First-principles data

## Ge, Pd substitutional, net spin 1 μB at charge +1 and 0 μB at charge 0
DFT-r2SCAN results
remark: the spin is unsure; one charge would lose its carrier to a band; such energies were too low in their lab check
vertical transition energy for radiative electron capture, initial charge state +1: 0.44 eV

## alpha-Al2O3, Cu interstitial, net spin 1 μB at charge +2 and 0 μB at charge +1
DFT-HSE06 results
remark: such energies were too low in their lab check
vertical transition energy for radiative electron capture, initial charge state +2: 3.77 eV
vertical photoionization energy for electron emission from charge state +1: 6.74 eV
photon energy of vertical emission on hole capture at charge +1, if radiative: 1.37 eV
Franck-Condon photoionization energy for hole release from charge +2: 4.34 eV

## 4H-SiC [P63mc], C on Si's site next to F on C's site, on the hexagonal site of Si and the quasi-cubic site of C, net spin 0 μB at charge +1 and 1 μB at charge 0
DFT-r2SCAN results
remark: may be a broken-symmetry spin state; such energies were too low in their lab check
vertical transition energy for radiative electron capture, initial charge state +1: 0.30 eV
vertical photoionization energy for electron emission from charge state 0: 1.63 eV
photon energy of vertical emission on hole capture at charge 0, if radiative: 0.98 eV
Franck-Condon photoionization energy for hole release from charge +1: 2.31 eV

## monoclinic Ga2O3, complex formed by a H interstitial and a S-on-O substitution, on the O site with 3 Ga neighbours at a mean 1.91 Å, net spin 1 μB at charge +2 and 0 μB at charge +1
HISS results
remark: one charge is never the lowest (negative U); the pair isn't bound at some charges; such values missed their lab check
vertical transition energy for radiative electron capture, initial charge state +2: 2.91 eV
vertical photoionization energy for electron emission from charge state +1: 5.16 eV

## m-ZrO2, As-on-O substitution, on the O site with 4 Zr neighbours at a mean 2.21 Å, net spin 1 μB at charge +4 and 0 μB at charge +3
HISS results
remark: it has rearranged away from the named sites; one charge is never the lowest (negative U); such values missed their lab check
vertical transition energy for radiative electron capture, initial charge state +4: 3.04 eV
vertical photoionization energy for electron emission from charge state +3: 4.93 eV

## zircon-type ZrSiO4, H interstitial, net spin 1 μB at charge 0 and 0 μB at charge -1, in a metastable form at charge 0
DFT-HSE06 results
remark: one charge is never the lowest (negative U); such energies were too low in their lab check
vertical transition energy for radiative electron capture, initial charge state 0: 0.73 eV
vertical photoionization energy for electron emission from charge state -1: 5.05 eV
photon energy of vertical emission on hole capture at charge -1, if radiative: 1.41 eV
Franck-Condon photoionization energy for hole release from charge 0: 5.73 eV

## β-Si3N4, complex formed by a H interstitial and a Si vacancy, net spin 1 μB at charge -2 and 0 μB at charge -3
DFT-HSE06 results
remark: one charge is never the lowest (negative U); such energies were too low in their lab check
vertical transition energy for radiative electron capture, initial charge state -2: 2.58 eV
vertical photoionization energy for electron emission from charge state -3: 4.13 eV
photon energy of vertical emission on hole capture at charge -3, if radiative: 1.64 eV
Franck-Condon photoionization energy for hole release from charge -2: 3.18 eV

## ordered Hf0.5Zr0.5O2 [Pc], oxygen divacancy, on the O site with 2 Hf + 2 Zr neighbours at a mean 2.19 Å and the O site with 2 Hf + 2 Zr neighbours at a mean 2.19 Å, net spin 0 μB at charge 0 and 1 μB at charge -1, in a metastable form at charge 0
DFT-r2SCAN results
remark: one charge is never the lowest (negative U); the host also self-traps holes; such energies were too low in their lab check
photon energy of vertical emission on hole capture at charge -1, if radiative: 3.44 eV

## Si, Ir substitutional, net spin 0 μB at charge +1 and 1 μB at charge 0
DD-r2SCAN results
remark: such values missed their lab check
vertical transition energy for radiative electron capture, initial charge state +1: 0.42 eV
vertical photoionization energy for electron emission from charge state 0: 0.71 eV
photon energy of vertical emission on hole capture at charge 0, if radiative: 0.44 eV
Franck-Condon photoionization energy for hole release from charge +1: 0.72 eV

## bixbyite In2O3 [Ia-3], complex formed by an In vacancy and a Ga-on-In substitution, on the In site with 6 O neighbours at a mean 2.19 Å and the In site with 6 O neighbours at a mean 2.19 Å, net spin 3 μB at charge +2 and 2 μB at charge +1
HISS results
remark: the same atoms are lower as another defect; such values missed their lab check
vertical transition energy for radiative electron capture, initial charge state +2: 1.17 eV

## ZnGaInO4 [P2/m], complex formed by a Sn-on-Ga substitution and a N-on-O substitution, with its cations ordered, on the O site with 2 Ga + 2 Zn neighbours at a mean 2.03 Å, net spin 1 μB at charge +1 and 0 μB at charge 0, in a metastable form at charge 0
DD-r2SCAN results
remark: such values missed their lab check
vertical transition energy for radiative electron capture, initial charge state +1: 0.78 eV
vertical photoionization energy for electron emission from charge state 0: 3.13 eV
photon energy of vertical emission on hole capture at charge 0, if radiative: 0.95 eV
Franck-Condon photoionization energy for hole release from charge +1: 3.30 eV

## wurtzite AlN [P63mc], C on N's site next to a vacancy of Al, net spin 1 μB at charge +1 and 0 μB at charge 0, in a metastable form at charge +1
HISS results
remark: it has rearranged away from the named sites; one charge is never the lowest (negative U); the same atoms are lower as another defect; such values missed their lab check
vertical transition energy for radiative electron capture, initial charge state +1: 2.98 eV
vertical photoionization energy for electron emission from charge state 0: 5.06 eV
photon energy of vertical emission on hole capture at charge 0, if radiative: 1.56 eV
Franck-Condon photoionization energy for hole release from charge +1: 3.64 eV